Calculated properties

Compound & System & Method & Remark & Result \\
\hline
interstitial Cu at the Σ5 (001) twist grain boundary in diamond-cubic Si & charge state +1, single solute atom in a 1.48 nm² boundary cell & HSE06 & not checked against measurements; no finite-size charge correction & energy change on moving the solute from an interstitial site in bulk Si to the most stable segregation site -0.61 eV \\
bare TiN(100) & butanoic acid adsorbed, 1.16 nm² cell & transition-state theory on rev-vdW-DF2//r2SCAN+rVV10 & not checked against measurements & Arrhenius E$_a$ for molecular desorption at 250 °C 1.10 eV; base-10 logarithm of the rate constant for desorption of the intact molecule in s⁻¹ at 150 °C 4.9; base-10 logarithm of the rate constant for desorption of the intact molecule in s⁻¹ at 250 °C 7.4; base-10 logarithm of the rate constant for desorption of the intact molecule in s⁻¹ at 350 °C 9.1; base-10 logarithm of the rate constant for desorption of the intact molecule in s⁻¹ at 450 °C 10.3 \\
amorphous InGaZnO4 with 6.9 OH per nm² & C atom (in C6H18HfN3; bonded to 3 H and N; C-N 1.47 Å) of the adsorbed product of the step O-H* + Hf(NMe2)4 → O-Hf(NMe2)3* + HNMe2, coverage 0.86 per nm² & r2SCAN+rVV10 & one small patch, and a learned potential made the glass; the surface is metastable, as it has a lower form; the product may have lower forms & minimum bond distance r$_{min}$(C–H) 1.09 Å; maximum bond distance r$_{max}$(C–H) 1.10 Å; height h above the top non-H atom of the adsorbate-free slab 1.4 Å \\
gaseous CoOF & name: fluorooxocobalt & CCSD(T)//ωB97X-D3(BJ) & not checked against measurements & vertical ionization energy 11.89 eV; electron affinity at the fixed neutral geometry 2.61 eV; adiabatic electron affinity EA_ad 2.62 eV; E(neutral) − E(anion) at the anion's equilibrium geometry 2.72 eV \\
the gas-phase dissociative electron attachment e⁻ + GeHMeCl2 → GeHMeCl + Cl⁻ & - & B2GP-PLYP-D3(BJ)//ωB97X-D3(BJ) & not checked against measurements & thermochemical threshold at 0 K 0.66 eV \\
wurtzite AlN doped with 16.7% B on the cation sites & (0001) film, -2% epitaxial strain, one Al$_{40}$B$_8$N$_{48}$ SQS supercell & PBEsol & not checked against measurements & a lattice parameter 2.964 Å; unit-cell dimension along the c axis 4.908 Å \\
tetragonal polymorph of ZrO$_2$ (P42/nmc) with germanium replacing 6.25% of the host cations & in-plane cell vectors of the polar phase's (111) plane scaled by +3% biaxial strain, own orientation of lowest energy, one special quasi-random Zr$_{30}$Ge$_2$O$_{64}$ cell & HSE06 on r2SCAN+rVV10 geometries & not checked against measurements; the tetragonal cell is distorted, and is tetragonal only on average & calculated electronic band gap (counting any defect levels) 5.74 eV \\
the aqueous cleavage of the Sn-N bond of Sn(OH)3-NHSn(OH)3 (a cluster model of the oxidised surface of a nitride of Sn) by HF with H3O⁺ & 3 further explicit waters, etchant at 1 mol/L, its parts already together, a path on which the metal first binds the new group & LC-ωPBE-D3(BJ)/SMD//B3LYP-D4 & this method missed its lab check; the metal has fewer neighbors than in many solids, so may react far more easily than its film; the metal may hold too few waters; ωB97M-V's barriers on metals are below measured ones; forms with a further bridge, which can be much lower, were left out & free energy of activation ΔG$_{act}$ (25 °C, max. rise from reactants or any prior minimum) 83.2 kJ/mol; per-bond log10 TST rate (rate in s⁻¹) for 1 M preassociated etchant at T = 25 °C -1.8 \\
CH$_3$NH$_2$* dissociation to CH$_2$NH$_2$* + H* on Ni-terminated δ-Ni$_2$Si(100) (cell axes ordered b < a < c) & - & RPBE//rev-vdW-DF2 & - & forward activation barrier from the adsorbed reactant 1.23 eV; transition-state level on the energy profile, with the gas-phase reactant as zero 0.37 eV \\
F⁻ + SiH$_2$⁺ ion-pair channel of gas-phase SiH$_2$F under electron impact & - & r2SCAN-D4//ωB97X-D3(BJ) & not checked against measurements & thermochemical threshold at 0 K 11.26 eV \\
an O vacancy with added S near the interface of amorphous Al2O3 on amorphous In3GaZn2O8 & 0.4 Å into the amorphous Al2O3 from interface 1 & r2SCAN & one site in one model; the same calculation in HSE06 missed its lab check & E$_t$ − E$_v$ (+2/0), a-In$_3$GaZn$_2$O$_8$ 0.86 eV \\
gaseous Sn(iPrCp)2 & - & PBE0-D3(BJ) & - & shortest center-to-ligand Sn-C distance 2.568 Å; longest tin-carbon distance from centre to ligand 2.844 Å; intrinsic atomic orbital partial charge on the central tin 0.74 e; net Bader charge on the Sn center 1.01 e \\
wurtzite GaN doped with 50% Lu on the cation sites & relaxed lattice parameters and positions (zero stress), one Ga$_{24}$Lu$_{24}$N$_{48}$ SQS, no configurational averaging & r2SCAN+rVV10 & not checked against measurements & longitudinal acoustic velocity along c (open circuit) 5.05 km s⁻¹ \\
gas-phase reaction SiHF3 → SiF2 + HF & - & PBE0-D3(BJ) & the same calculation in ωB97M-V missed its lab check on main-group barriers & transition-state enthalpy relative to reactants at 298 K, one step 348.6 kJ/mol; ΔS‡ at 298 K and 1 bar for one step 18 J/(mol K) \\
HfO$_2$ layer on the (001) surface of silicon & interstitial H (charge +1; 2.2 Å into the amorphous HfO2 from the interface; nearest its centre are H at 0.0 Å, O at 1.0 Å and O at 2.1 Å) in a stack & PBEsol on HSE06 geometries & atoms' shifts narrowly missed their lab check; one small model of the interface & defect-induced initial-state O 1s CLS of a single atom at 3.3 Å from the centre of the defect 0.18 eV; defect-induced initial-state Si 2p CLS of a single atom at 3.4 Å from the centre of the defect 0.15 eV; defect-induced initial-state Hf 4f CLS of a single atom at 3.5 Å from the centre of the defect 0.22 eV; defect-induced initial-state O 1s CLS of a single atom at 3.5 Å from the centre of the defect 0.22 eV \\
Y/Nb co-doped tetragonal HfO$_2$ (P42/nmc) with 6.25% Y and 6.25% Nb on the cation sites & in-plane cell vectors of the polar phase's (001) plane scaled by -2% biaxial strain, own orientation of lowest energy, one special quasi-random Hf$_{28}$Y$_2$Nb$_2$O$_{64}$ cell & r2SCAN+rVV10 & not checked against measurements; the tetragonal cell is distorted, and is tetragonal only on average & minimum pseudocubic lattice parameter 4.930 Å; length of the middle pseudocubic axis 5.135 Å; longest pseudocubic axis 5.254 Å \\